Computed values

## low-density non-crystalline InGaZnO4 (mass density 5.24 g/cm³), O atom (bonded to 1 In, 1 Ga and 1 Zn; 3.20 Å from the defect) at interstitial H (charge +1; as a hydroxyl; nearest metals Zn at 2.7 Å, Zn at 2.7 Å, Zn at 2.7 Å, Zn at 3.5 Å and In at 3.8 Å)
r2SCAN meta-GGA results
remark: such values missed their lab check; a learned potential made the glass
quadrupole coupling C_Q of ¹⁷O: 5.44 MHz
field-gradient asymmetry η: 0.22